First-principles data

1. Ta diffusion along the Σ5 twist grain boundary on the (001) plane of fcc Rh: r2SCAN (remark: this method missed its lab check; may depend on the cell's width) Ta interstitial/interstitialcy migration energy, [310] direction 1.14 eV, Ta interstitial/interstitialcy migration energy, [-130] direction 1.16 eV